Calculated properties

formula, symmetry, functional, result
ZrTiN2, P3m1, DFT-PBEsol, density of states N(E) averaged over approximately E_F ± 0.4 eV 0.360 states/eV per atom
SnHgS2, P-3m1, DFT (r2SCAN), c13 5.42 GPa; c33 18.79 GPa; c44 4.41 GPa; polycrystalline Poisson's ratio ν (Hill average) 0.251